r2SCAN ΔSCF on r2SCAN+rVV10 geometries gives a C atom (bonded to 3 H and C) of intact adsorbed EtOH on clean β-Ga<sub>2</sub>O<sub>3</sub>(010) surface (θ = 0.73 nm⁻²) (remark: its lab check passed, but had no case like this; the surface is metastable, as it has a lower form) a C 1s BE (vs. E<sub>vac</sub> of the adsorbate-free surface, one-point calibration to experiment) of 290.86 eV.

harmonic transition-state theory on r2SCAN+rVV10//rev-vdW-DF2 gives the reaction PtO(Cp)* → Pt(Cp)* + O* on Pt(111) (remark: the same calculation in rev-vdW-DF2 missed its lab check on barriers) a log10(k<sub>rev</sub>/s⁻¹) at 300 °C, per site at unit coverages of 6.3.

HSE06 hybrid DFT gives Al on C's site next to B on C's site in C [Fd-3m] (charge -1, spin 1/2, about C3v symmetry, nucleus: C with 1 B at 1.54 Å and 3 C at 1.54 Å, 1.54 Å from the atom with the most spin, mean of 3 alike) an isotropic ¹³C hyperfine coupling constant of -10.7 MHz, a dipolar ¹³C hyperfine coupling constant T (A∥ = a<sub>iso</sub> + 2T) of 2.73 MHz, a Voronoi spin population of the atom of 0.018 electrons, a N<sub>s</sub>↑ − N<sub>s</sub>↓ in the atom's PAW sphere of -0.002 electrons and a spin-up minus spin-down p occupation in the atom's PAW sphere of 0.001 electrons.

HSE06 hybrid DFT predicts that a Ru substitutional on Ti (Ru<sub>Ti</sub>) in rutile titanium dioxide [P4<sub>2</sub>/mnm] (charge +1, spin 3/2, about D2h symmetry, nucleus: O with 3 Ti at 1.94 to 1.99 Å, 4.57 Å from the atom with the most spin, mean of 8 alike) (remark: the sign means little, as η is near 1) has a ¹⁷O quadrupole coupling constant of 1.56 MHz and a quadrupole asymmetry parameter of 0.95.

BEEF-vdW on rev-vdW-DF2 geometries predicts that an ordered monolayer of the thiol C6H6S (R-SH → RS* + ½ H2, R = phenyl) on clean Ru(0001) (3.17 × 10¹⁴ molecules/cm², 1 per cell) (remark: not checked against measurements; a ring has leant over, and binds through its carbons) has an average reaction energy per adsorbate (uncoated surface and gas as reference, negative = favourable) of -1.67 eV.

r2SCAN meta-GGA predicts that a H substitutional on Sb (H<sub>Sb</sub>) in gallium antimonide (neutral charge state, relaxed off-site H, interstitial-vacancy-like configuration) (remark: rough, as an atom is too loosely held to be harmonic) has a minimum principal value of the onsite force-constant tensor Φ<sub>ii</sub> of the hydrogen atom of 0.8 eV/Å², an on-site force constant of H along the intermediate principal axis of 0.9 eV/Å² and a maximum principal value of the onsite force-constant tensor Φ<sub>ii</sub> of the hydrogen atom of 12.5 eV/Å².

DFT (PBEsol) predicts that titanium substituted for aluminum at the coincidence-site-lattice (CSL) interface of Al<sub>3</sub>Sc(111) and Ru(0001) (one solute per 0.87 nm² of interface, lattice-matched at 3:13 surface cells with a 16.1° twist, mismatch strain of 2.7% and 2.7% taken up by Ru) (remark: the same calculation in r2SCAN missed its lab check; an idealized interface, with no sites tried inside the Ru; the conductor would break within itself first) has a Rice-Wang ΔW<sub>sep</sub> per solute, solute retained on the cleaved Ru surface (< 0 embrittling) of 0.23 eV.

HSE06 hybrid DFT predicts that a Fe substitutional on Si (Fe<sub>Si</sub>) in sinoite (disilicon dinitride oxide) (M<sub>tot</sub> = 4 μ_B at q = 0, M<sub>tot</sub> = 5 μ_B at q = -1) has a (0/-) thermodynamic transition level above the valence band edge of 1.09 eV and a (0/-) thermodynamic transition level below the conduction band edge of 5.50 eV.

RPBE at r2SCAN's lattice predicts that a vacancy on the Te sublattice adjacent to a P substitutional on Te (V<sub>Te</sub>–P<sub>Te</sub>) in zinc telluride (charge +1, Cs symmetry, local vibrational mode: the 3rd highest of 4, mainly a stretch of Zn-P) has a harmonic mode frequency ω (64-site supercell, Brillouin zone sampled at one point) of 316 cm^-1.

transition-state theory on r2SCAN+rVV10 predicts that the reaction O-H* + In(NMe2)3 → O-In(NMe2)2* + HNMe2 (first ligand exchange) on hydroxylated α-Al2O3(0001), with 15.3 bridging OH per nm² (1.37 nm² cell) (remark: this method missed its lab check on barriers; a barrierless path may exist; the products lie above the transition state) has a log10(k/s⁻¹) from the adsorbed state at 100 °C of 8.6, a log10(k/s⁻¹) from the adsorbed state at 200 °C of 9.5, a log10(k/s⁻¹) from the adsorbed state at 300 °C of 10.1 and a log10(k/s⁻¹) from the adsorbed state at 400 °C of 10.5.

DD-PBE0 on HSE06 geometries predicts that the O self-interstitial adjacent to a Hf substitutional on Zr (O<sub>i</sub>–Hf<sub>Zr</sub>) in monoclinic zirconia (charge +1, spin 1/2, about C1 symmetry, nucleus: O with 1 Hf at 2.05 Å, 2 Zr at 2.09 to 2.15 Å and 1 O at 2.32 Å, 2.32 Å from the atom with the most spin) (remark: this charge is never the stable one) has an isotropic ¹⁷O hyperfine constant A<sub>iso</sub> of -19.6 MHz, an axial component of the ¹⁷O hyperfine tensor, (A∥ − A<sub>iso</sub>)/2 of -16.3 MHz, a ¹⁷O quadrupole coupling constant of 1.09 MHz and a Voronoi spin population of the atom of 0.094 electrons.

r2SCAN+rVV10 gives polar orthorhombic (Pca21) HfO2 with La on 6.25% of the cation sites and compensating vacancies on 1.56% of the O sites ((001) film at -2% biaxial strain, one quasi-random Hf30La2O63 cell, uniform polarization reversal through the tetragonal structure) (remark: this method missed its lab check; the tetragonal structure is distorted; real films switch at far lower fields) a forward intrinsic coercive field (maximum-slope estimate from the switching path) of 22.5 MV/cm and a theoretical intrinsic coercivity from the steepest slope of the polarization-reversal path, backward of 9.8 MV/cm.

r2SCAN+rVV10 gives a Te substitutional on S (Te<sub>S</sub>) in ordered GeSe<sub>0.75</sub>S<sub>0.25</sub> [P-1] (chemically ordered alloy) a Bader charge on Te for defect charge state q = 0 of -0.39 e.

r2SCAN+rVV10 predicts that the reaction Si-Si + HCl → Si-Cl + H-Si of one molecule with one Si-Si bond in a-SiO_x with x = 1.75 (simulation cell: Si<sub>40</sub>O<sub>70</sub>) (for cleavage of one 2.35 Å bond chosen for its low TS energy, with attack on Si bound to 3 O and 1 Si, the leaving-group Si joined to 3 O and 1 Si at 102°, 103° and 132° to the cleaved bond) (remark: this method missed its lab check on reaction energies; the glass is a bond-switching model) has a free energy change of the reaction at 25 °C with every gaseous species at 1 bar of 0.70 eV, a free energy change of the reaction at 400 °C with every gaseous species at 1 bar of 1.32 eV and a free energy change of the reaction at 900 °C with every gaseous species at 1 bar of 2.11 eV.

DFT (PBEsol) gives Y-doped Σ9 (114)[1-10] symmetric tilt grain boundary in bcc Mo (0.84 nm² per solute atom) (remark: only its sign in r2SCAN was checked against measurements) a free-surface minus interface segregation energy per solute atom (Rice-Wang, negative = embrittling), with the most stable site on either fracture surface of -0.80 eV.

RPBE on r2SCAN+rVV10 geometries gives a shorted capacitor of polar (Pca21) Hf0.5Zr0.5O2 (001) between Ta-ended TaN(111) electrodes (8 cation planes thick, ordered alloy, rock-salt TaN strained to fit the film, abrupt single-domain model, polarization counted from cubic fluorite, with 1/2 O added for each outermost cation at its top interface, polarized toward the top interface) (remark: not checked against measurements; an electrode reconstructed; an electrode reconstructed in the reference capacitor) a change in the top electron barrier on going from the stoichiometric to the off-stoichiometric interface of -0.68 eV.